Calculated properties

Ir(MeCp)(chd) adsorbed on Ir(211) precovered with 7.7 NH per nm², 1.82 nm² cell, chd: 1,3-cyclohexadiene
functional: RPBE//rev-vdW-DF2
remark: the same calculation in rev-vdW-DF2 missed its lab check on clean surfaces; an adsorbate's ring lies on the surface, and has nearly left its metal
adsorption energy, with more negative values meaning stronger binding: 1.32 eV

SiBr2 adsorbed on silicon-terminated NbSi2(10-12) after deposition of 15.6 at./nm² of silicon, lateral cell area: 1.53 nm²
functional: optB88-vdW//rev-vdW-DF2
remark: the same calculation in rev-vdW-DF2 missed its lab check on clean surfaces; the surface itself rearranges; an adsorbed state may be short-lived; the layer has a lower arrangement that the search missed; the layer is metastable
adsorption energy, with more negative values meaning stronger binding: -2.62 eV

SiH3Cl adsorbed on Ni-terminated δ-Ni2Si(100) (axes b < a < c) precovered with 22.9 Ni per nm², lateral cell area: 1.05 nm²
functional: optB88-vdW//rev-vdW-DF2
remark: the same calculation in rev-vdW-DF2 missed its lab check on clean surfaces; an adsorbed state may be short-lived; it may split as it lands
adsorption energy, with more negative values meaning stronger binding: -1.73 eV
E_ads − E_ads(clean surface), positive if weaker: -0.03 eV

CH3 adsorbed on Ru(10-15) precovered with 1.8 (EtCp) per nm², 1.69 nm² cell
functional: optB88-vdW//rev-vdW-DF2
remark: the same calculation in rev-vdW-DF2 missed its lab check on clean surfaces
adsorption energy, with more negative values meaning stronger binding: -2.40 eV

PH3 adsorbed on Ge(100)-(2×1) with one SH and one H per dimer, all SH on the same side of the row, non-dissociative adsorption, θ = 0.78 nm⁻²
functional: ωB97M-V//r²SCAN+rVV10
remark: not checked against measurements
E_ad (negative values indicate attraction to the surface): -0.28 eV

(2,4-dimethylpentadienyl)(ethylcyclopentadienyl)ruthenium adsorbed on bare Mo(110), non-dissociative adsorption, θ = 0.89 nm⁻²
functional: rev-vdW-DF2
remark: the same calculation in r2SCAN+rVV10 missed its lab check; partly dissociated, with a bond stretched by over 18%
E_ad (negative values indicate attraction to the surface): -3.71 eV

SiCl3CH3 adsorbed on Co(0001)
functional: optB88-vdW//rev-vdW-DF2
remark: the same calculation in rev-vdW-DF2 missed its lab check
adsorption energy, with more negative values meaning stronger binding: -0.58 eV
ΔE_f [CH4(g)/SiH4(g)/HCl(g)/H2(g) reference]: -3.04 eV

SiH3CH3/C54-TiSi2(111) (Si termination, CH3 precoverage 10.3 nm⁻²), lateral cell area: 1.36 nm²
functional: rev-vdW-DF2
remark: this method missed its lab check on clean surfaces; the surface itself rearranges; the layer rearranges into a lower form than its reference; the layer has a lower arrangement that the search missed; may include a further rebuilding of the surface
adsorption energy, with more negative values meaning stronger binding: -0.25 eV

O2/GaN(10-10)-(OH,H) with one OH on every top Ga and one H on every top N, non-dissociative adsorption, θ = 1.01 nm⁻²
functional: r²SCAN+rVV10
remark: not checked against measurements
E_ad (negative values indicate attraction to the surface): -0.18 eV

adsorbed CO on a bare monoclinic ZrO2 (001) surface, non-dissociative adsorption, θ = 0.93 nm⁻²
functional: RPBE-D3//r²SCAN+rVV10
remark: the surface is metastable, as it has a lower form; a bond of the surface opens
E_ad (negative values indicate attraction to the surface): -0.67 eV

Rh(EtCp)(cod) adsorbed on Rh(211) precovered with 11.2 H per nm², 1.78 nm² cell, cod: 1,5-cyclooctadiene
functional: rev-vdW-DF2
remark: this method missed its lab check on clean surfaces; an adsorbate's ring lies on the surface, and has nearly left its metal
adsorption energy, with more negative values meaning stronger binding: -2.33 eV

SiH3(NiPr2) adsorbed on monolayer WS2 (freestanding), non-dissociative adsorption, θ = 0.72 nm⁻²
functional: RPBE-D3//r²SCAN+rVV10
remark: not checked against measurements
E_ad (negative values indicate attraction to the surface): -0.61 eV

AlI3 adsorbed on the Al/Ni-terminated (110) surface of NiAl precovered with 3.0 Me-amd per nm², 1.64 nm² cell, Me-amd: N,N'-dimethylacetamidinate
functional: r²SCAN+rVV10//rev-vdW-DF2
remark: the same calculation in rev-vdW-DF2 missed its lab check on clean surfaces; a pose with a barely broken bond is lower; an adsorbed state may be short-lived; it may split as it lands
adsorption energy, with more negative values meaning stronger binding: -0.60 eV

adsorbed HF on Al-terminated Ni2Al3(10-11)
functional: rev-vdW-DF2
remark: this method missed its lab check
adsorption energy, with more negative values meaning stronger binding: -0.38 eV

(2,4-dimethylpentadienyl)(ethylcyclopentadienyl)ruthenium adsorbed on bare RuO2(110), non-dissociative adsorption, θ = 0.85 nm⁻²
functional: rev-vdW-DF2
remark: the same calculation in r2SCAN+rVV10 missed its lab check; partly dissociated, with a bond stretched by over 18%
E_ad (negative values indicate attraction to the surface): -2.06 eV

CH4 adsorbed on low-quartz SiO2(10-10) with 7.6 vicinal silanols per nm², non-dissociative adsorption, θ = 0.76 nm⁻²
functional: HSE06-D3//r²SCAN+rVV10
remark: the same calculation in r2SCAN+rVV10 missed its lab check
E_ad (negative values indicate attraction to the surface): -0.14 eV

HMe-amd adsorbed on Al/Cu-terminated θ-CuAl2(101), HMe-amd: N,N'-dimethylacetamidine
functional: RPBE//rev-vdW-DF2
remark: the same calculation in rev-vdW-DF2 missed its lab check
adsorption energy, with more negative values meaning stronger binding: -0.50 eV
formation energy w.r.t. CH4(g) + NH3(g) + H2(g): 4.82 eV

SiH3Cl adsorbed on Co/Si-terminated CoSi(100) precovered with 3.4 CO per nm², 1.17 nm² cell
functional: RPBE//rev-vdW-DF2
remark: the same calculation in rev-vdW-DF2 missed its lab check on clean surfaces; it may split as it lands
adsorption energy, with more negative values meaning stronger binding: -0.79 eV

BF3 adsorbed on bare rutile-phase SnO2(110), non-dissociative adsorption, θ = 0.78 nm⁻²
functional: HSE06-D3//r²SCAN+rVV10
remark: not checked against measurements; depends on the slab's thickness; at best metastable, as a reacted form is lower in r2SCAN+rVV10
E_ad (negative values indicate attraction to the surface): -0.85 eV

Pt(CH2CHCH2)2 adsorbed on Si-terminated PtSi(011) (axes b < a < c) precovered with 3.8 N(CH3)2 per nm², lateral cell area: 1.58 nm²
functional: rev-vdW-DF2
remark: this method missed its lab check on clean surfaces
adsorption energy, with more negative values meaning stronger binding: -1.83 eV

Si(CH3)3(OC(CH3)(CHC(CH3)(O)))/Pt(111) adsorption system
functional: RPBE//rev-vdW-DF2
remark: the same calculation in rev-vdW-DF2 missed its lab check
adsorption energy, with more negative values meaning stronger binding: 0.43 eV
ΔE_f [CH4(g)/H2O(g)/SiH4(g)/H2(g) reference]: 7.50 eV

adsorbed Ti(CH3)Cl3 on the Al-terminated γ-phase TiAl(110) slab with a preadsorbed Cl coverage of 8.8 nm⁻², lateral cell area: 1.37 nm²
functional: r²SCAN+rVV10//rev-vdW-DF2
remark: the same calculation in rev-vdW-DF2 missed its lab check on clean surfaces; the surface itself rearranges; the layer rearranges into a lower form than its reference; an adsorbed state may be short-lived; the search may have missed a lower arrangement of the layer; may include a further rebuilding of the surface; the layer is metastable; the slab's lower magnetic state isn't used
adsorption energy, with more negative values meaning stronger binding: -0.46 eV

Ta(NtBu)(NEt2)3 adsorbed on fluorinated bixbyite Y2O3(111), with 3.1 bridging F per nm², non-dissociative adsorption, θ = 0.52 nm⁻²
functional: ωB97M-V//r²SCAN+rVV10
remark: not checked against measurements; a bond of the surface opens
E_ad (negative values indicate attraction to the surface): -1.96 eV

HBr adsorbed at the bare WC(0001) surface terminated by W atoms, non-dissociative adsorption, θ = 1.14 nm⁻²
functional: RPBE
remark: the same calculation in r2SCAN+rVV10 missed its lab check; at best metastable, as a reacted form is lower in r2SCAN+rVV10
E_ad (negative values indicate attraction to the surface): -0.03 eV